According to PET-OMAD-S (machine-learned potential), hexagonal La<sub>2</sub>GaAl<sub>2</sub>Ge in P-6m2 has a bulk modulus B<sub>0</sub> of 66 GPa. According to DFT-r2SCAN, monoclinic Hf<sub>5</sub>Nb<sub>3</sub>In<sub>4</sub> in Cm has a bulk modulus B<sub>0</sub> of 124 GPa. At the PET-MAD-S 1.6+D3(BJ) (machine-learned potential) level, In2Te5 in C2/m shows a bulk modulus B<sub>0</sub> of 20 GPa. According to PET-OMat-S (machine-learned potential), hexagonal CoPt<sub>5</sub> in P-62m has a bulk modulus B<sub>0</sub> of 228 GPa. At the PET-OMAD-S (machine-learned potential) level, hexagonal Sc<sub>6</sub>Sn<sub>2</sub>Si in P-62m shows a bulk modulus B<sub>0</sub> of 73 GPa. At the PET-MAD-S 1.6 (machine-learned potential) level, orthorhombic V<sub>4</sub>AlB<sub>5</sub> in Amm2 shows a bulk modulus B<sub>0</sub> of 194 GPa. According to PET-OMat-S+D3(BJ) (machine-learned potential), ScSiTe3 in P-31m has a bulk modulus B<sub>0</sub> of 29 GPa. According to PET-OMat-S (machine-learned potential), orthorhombic CaMnFeC<sub>2</sub> in Fdd2 has a bulk modulus B<sub>0</sub> of 186 GPa. At the MACE-MPA-0 (machine-learned potential) level, orthorhombic Ga<sub>3</sub>AlSbAs<sub>3</sub> in Amm2 shows a bulk modulus B<sub>0</sub> of 57 GPa. At the MACE-MPA-0 (machine-learned potential) level, YFe4As2 in P42/mnm shows a bulk modulus B<sub>0</sub> of 111 GPa. According to HSEsol, orthorhombic WRuCuNi in Pmmm has a bulk modulus B<sub>0</sub> of 283 GPa. According to PET-MAD-S 1.6 (machine-learned potential), triclinic Ta<sub>5</sub>MoC<sub>5</sub> in P1 has a bulk modulus B<sub>0</sub> of 206 GPa.